Computed values

r²SCAN predicts that an O vacancy with 2 Al in place of 2 Hf beside it near the interface of monoclinic HfO2(001) on amorphous SiO2 (0.2 Å into the monoclinic HfO2 from interface 1) (remark: one site in one model; the defect moves or rebonds away from this site; a nearby site is lower; a lower state of another sort isn't counted; not checked against measurements) has a passivation reaction energy (negative if exothermic) exchanging atoms with fcc Al and hcp Hf (Fermi level at mid-gap of monoclinic HfO2) of 5.09 eV.
HSE gives an O vacancy with 2 Al in place of 2 Hf beside it near the interface of amorphous HfO2 on amorphous InGaZnO4 (5.7 Å into the amorphous HfO2 from interface 1) (remark: one site in one model; a lower structure may be missing; includes a wider rearrangement of the stack; a hybrid's energy for a metal is a doubtful reference; not checked against measurements) a passivation reaction energy (negative if exothermic) exchanging atoms with fcc Al and hcp Hf (Fermi level at mid-gap of amorphous InGaZnO4) of 6.24 eV.